DFT results

* Co3Ni (space group P4/mmm): PBEsol a-axis length 2.442 Å, cell length c 6.974 Å, crystallographic density Dx 9.404 g cm⁻³, avg. NN distance rNN 2.442 Å, average bond length from Ni to its 12 closest atoms 2.456 Å